When MgGa2C2 (space group P-6m2, hexagonal) is calculated with PBEsol, the enthalpy of formation is 0.80 eV per atom.
We ran PBE on Pb4SnTe5 (space group I4/mmm, tetragonal) and found that its enthalpy of formation is -0.39 eV per atom.
When Co2AuCu3Sn6 (space group P312, trigonal) is calculated with PBEsol, the enthalpy of formation is -0.10 eV per atom.
When TiTaSi2 (space group R-3m, rhombohedral) is calculated with LAK, the enthalpy of formation is -0.20 eV per atom.
We ran r2SCAN on Nb5MoN6 (space group Amm2, orthorhombic) (remark: doubtful: it includes the strain energy of another functional's geometry) and found that its enthalpy of formation is -1.19 eV per atom.
We ran SevenNet-0 (machine-learned potential) on Sr2PdCdO4 (space group P4/mmm, tetragonal) and found that its enthalpy of formation is -1.57 eV per atom.
When CuZnO2 (space group R3m) is calculated with r2SCAN (remark: doubtful: it includes the strain energy of another functional's geometry), the enthalpy of formation is -1.07 eV per atom.
When MoO2 (space group P-3m1) is calculated with LDA (remark: doubtful: it includes the strain energy of another functional's geometry), the enthalpy of formation is -2.01 eV per atom. In the lab, MoO2 (P21/c) shows a formation enthalpy of -588.7 kJ/mol (298 K).
We ran SCAN on MgGe2ZnO4 (space group P3m1) (remark: doubtful: it includes the strain energy of another functional's geometry) and found that its enthalpy of formation is -1.46 eV per atom.
When ScGaO3 (space group C2/m) is calculated with PBE, the enthalpy of formation is -2.62 eV per atom.
We ran PBE on ScTiN2 (space group Pmmn, orthorhombic) and found that its enthalpy of formation is -1.82 eV per atom.
We ran RPBE on ScInSnSiO7 (space group P1, triclinic) (remark: doubtful: it includes the strain energy of another functional's geometry) and found that its enthalpy of formation is -2.11 eV per atom.
When TiSnSi2O8 (space group Pmmm, orthorhombic) is calculated with PBE, the enthalpy of formation is -2.36 eV per atom.
When GaSb3Se3Te3 (space group P3m1, trigonal) is calculated with optB88-vdW (remark: doubtful: it includes the strain energy of another functional's geometry), the enthalpy of formation is -0.25 eV per atom.
When Ti2ZrS3Se3 (space group P3m1) is calculated with PBE+D3(BJ), the enthalpy of formation is -1.32 eV per atom.
We ran PET-MAD-S 1.6 (machine-learned potential) on Au3Ag (space group Pmmn) and found that its enthalpy of formation is -0.01 eV per atom.
When ordered NbW0.5Mo0.5S4 (space group P-6m2, hexagonal) is calculated with rev-vdW-DF2, the enthalpy of formation is -1.09 eV per atom.
We ran optB88-vdW on NbRe2 (space group I4/mmm, tetragonal) and found that its enthalpy of formation is -0.02 eV per atom.
When Ag4HfSe2S2 (space group P-421m) is calculated with SevenNet-0 (machine-learned potential), the enthalpy of formation is -0.50 eV per atom.
We ran r2SCAN on ordered InSe0.5S0.5 (space group P-6m2, hexagonal) (remark: doubtful: it includes the strain energy of another functional's geometry) and found that its enthalpy of formation is -0.69 eV per atom.
We ran LDA on Ta5NbN3 (space group Cm, monoclinic) and found that its enthalpy of formation is -1.35 eV per atom.
We ran r2SCAN on Na2MgSn (space group P63/mmc, hexagonal) (remark: doubtful: it includes the strain energy of another functional's geometry) and found that its enthalpy of formation is -0.29 eV per atom.
We ran PBE on ordered Hf0.75Zr0.25O2 (space group P-1, triclinic) and found that its enthalpy of formation is -3.49 eV per atom.
We ran PBE on rock-salt barium selenide (space group Fm-3m, cubic) and found that its enthalpy of formation is -2.06 eV per atom. In experiments on it, the formation enthalpy is -89 kcal/mol, or -1.93 eV/atom (298.15 K).
When SrRu2TiO6 (space group P4/mmm, tetragonal) is calculated with LDA (remark: doubtful: it includes the strain energy of another functional's geometry), the enthalpy of formation is -1.74 eV per atom.
We ran LDA on Cd2Bi2Se5 (space group P-3m1, trigonal) and found that its enthalpy of formation is -0.42 eV per atom.
We ran PW91 on AlBNAs (space group Pmm2) (remark: doubtful: it includes the strain energy of another functional's geometry) and found that its enthalpy of formation is -0.32 eV per atom.
When schafarzikite-type CoSb2O4 is calculated with r2SCAN (remark: doubtful: it includes the strain energy of another functional's geometry), the enthalpy of formation is -1.30 eV per atom.
We ran PBE on ordered NaCoP0.25As0.75 (space group Pmm2, orthorhombic) (remark: doubtful: it includes the strain energy of another functional's geometry) and found that its enthalpy of formation is -0.36 eV per atom.
We ran PBE on BiSbS2 (space group P3m1, trigonal) (remark: doubtful: it includes the strain energy of another functional's geometry) and found that its enthalpy of formation is -0.24 eV per atom.
When LiCuO2 (space group R-3m, rhombohedral) is calculated with PBEsol (remark: not the ground state), the enthalpy of formation is -1.08 eV per atom.
We ran PBE on Mg3ReH7 (space group P63/mmc) and found that its enthalpy of formation is -0.22 eV per atom.